Crystal, Symmetry, Case, Functional, Result
vanadium tetrafluoride, P21/c, bands: r2scan, constrained RPA (on r²SCAN's bands without spin), cRPA Hubbard U for the frontier d bands 3.6 eV; cRPA U/W ratio of the frontier d bands 3.89; energy cost of moving an electron between two ions divided by the hopping broadening of its orbitals 3.86
MgBe2P2, P-3m1, -, DFT-r2SCAN, "calculated smallest direct band-gap energy Eg,dir 3.12 eV"